compound; case; functional; remark; result
SiOCH-like methylated a-SiO₂ (2.8 Si-CH₃/nm², 1.4 OH/nm²) after MoCl₅ has reacted with surface O-H to give surface O-MoCl₄ and release HCl; reaction MoCl4* + H2 → MoHCl3* + HCl, 1.45 nm² cell; HSE06-D3(BJ)//r2SCAN+rVV10; "not checked against measurements; one patch of a glass that a learned potential made; the reference surface relaxed to a lower form; the slab may have a lower form"; reaction energy including product desorption, relative to the separated reactants 0.68 eV
decomposition step of surface-bound cyclic C(CHC)CHCHCHCHCH to cyclic C(CHC)CHCCHCHCH plus adsorbed H on Ru(0001); -; optB88-vdW//rev-vdW-DF2; not checked against measurements; reaction energy at infinite separation of the adsorbed species 0.38 eV
indium gallium oxide (amorphous, 3 In per 1 Ga); "O atom (of a hydroxyl; neighbours In at 2.22 Å (which has 6 O), In at 2.26 Å (6 O), In at 2.60 Å (7 O); H at 0.975 Å; 0.97 Å from the defect) at interstitial H (charge +1; as a hydroxyl; nearest metals In at 2.6 Å, In at 2.7 Å, In at 2.8 Å, Ga at 2.9 Å and In at 3.5 Å)"; r2SCAN ΔSCF; "a learned potential made the glass; without the cell's charged background, about 0.2 eV higher per unit of positive charge"; O 1s chemical shift in binding energy, referenced to the average of all O sites in the defect-free film 1.54 eV
alpha-gallium nitride; Hg_Ga center, in the growth that favours it most, with chemical potentials relative to the elements of 0 eV for Hg and -0.27 eV for Ga; r2SCAN with HSE06 band edges; "not converged with the cell's size; not checked against measurements"; "E_form at the VBM (q = 0) 5.35 eV; E_form at the VBM (q = -1) 6.29 eV; formation energy with the Fermi level at midgap 4.68 eV"